First-principles data

Task: estimate the ωB97M-V//r²SCAN+rVV10 result for tetrakis(dimethylamido)hafnium adsorbed on a full inhibitor layer of butanoic acid (bound by nPrCOOH + OH* → C4H7O2* + H2O; 5.0 per nm²), less one molecule per cell, on amorphous HfO2 surface with an OH density of 6.7 nm⁻² (1.19 nm² cell) (remark: not checked against measurements; one patch of a glass that a learned potential made).
Answer: molecular adsorption energy (negative if bound) -1.00 eV